Simulation summary

With PBEsol on r2SCAN+rVV10 geometries, we obtain for (0001)-oriented wurtzite Al<sub>0.67</sub>Sc<sub>0.33</sub>N between shorted (111)-oriented platinum electrodes (8 cation planes thick, ordered alloy with zigzag chains of the rarer cation, fcc Pt strained to fit the film, abrupt single-domain model, polarized from bottom to top, with one N vacancy in the layer of cation plane 6 from the bottom, one per 55 Å², neutral cell) (remark: not checked against measurements) a formation energy of a vacancy with respect to N<sub>2</sub> at 0 K, without correction of 3.55 eV.

With LDA on r2SCAN+rVV10 geometries, we obtain for a shorted capacitor of wurtzite Al0.67Sc0.33N (0001) between Al(111) electrodes (8 cation planes thick, ordered alloy with zigzag chains of the rarer cation, fcc Al strained to fit the film, abrupt single-domain model, polarized from bottom to top, with one N vacancy in the outermost layer at the bottom interface, one per 55 Å², neutral cell) (remark: not checked against measurements; an electrode reconstructed) a formation energy of a vacancy with respect to N<sub>2</sub> at 0 K, without correction of 3.65 eV.

With PBEsol on r2SCAN+rVV10 geometries, we obtain for (0001)-oriented wurtzite AlN between shorted (110)-oriented tungsten electrodes (8 cation planes thick, bcc W strained to fit the film, abrupt single-domain model, polarized from bottom to top, with one N vacancy in the outermost layer at the top interface, one per 42 Å², neutral cell) (remark: not checked against measurements) a formation energy of a vacancy with respect to N<sub>2</sub> at 0 K, without correction of 3.43 eV.

With RPBE on r2SCAN+rVV10 geometries, we obtain for the Rh(111)/Pca2_1-Hf<sub>0.5</sub>Zr<sub>0.5</sub>O<sub>2</sub>(111)/Rh(111) junction in short circuit (6 cation planes thick, ordered alloy, fcc Rh strained to fit the film, abrupt single-domain model, polarization counted from cubic fluorite, polarized from bottom to top, with one O vacancy just under cation plane 6 from the bottom (by its place in the cubic fluorite), on a site that is fourfold in the bulk, one per 45 Å², neutral cell) (remark: not checked against measurements; includes a slide or shear of the stack) a formation energy of a vacancy with respect to O<sub>2</sub> at 0 K, without correction of 4.84 eV.

Calculations on a shorted parallel-plate capacitor made of (0001)-oriented WZ AlN and (101)-oriented, oxygen-terminated IrO<sub>2</sub> electrodes (8 cation planes thick, rutile IrO2 strained to fit the film, single domain, polarized from bottom to top, with one N vacancy in the outermost layer at the top interface, one per 50 Å², neutral cell) with PBEsol with a finer k-mesh on r2SCAN+rVV10 geometries (remark: not checked against measurements; an electrode reconstructed) yield a formation energy of a vacancy with respect to N<sub>2</sub> at 0 K, without correction of 3.19 eV.